Computed values

| crystal | symmetry | method | result |
|---|---|---|---|
| RbNaPtS₂ | Cmc2₁ | r²SCAN | mean Bader charge (Rb) 0.78 e; mean Bader charge (Na) 0.86 e; mean Bader charge (Pt) 0.04 e; mean Bader charge (S) -0.84 e |
| Co₂VIn | P4/mmm | r²SCAN | elastic constant (C11) 257 GPa; elastic constant (C12) 124 GPa; elastic constant (C13) 108 GPa; elastic constant (C33) 241 GPa; elastic constant (C44) 97.3 GPa; elastic constant (C66) 115 GPa |